First-principles data

TiNiB2 (131) surface in Cmcm, spin-paired calculation
functional: r2SCAN meta-GGA
surface energy: 2.67 J/m2

K2Li3MnO4 in P-1
functional: r²SCAN+U
magnetic moment: 0.00 μB/atom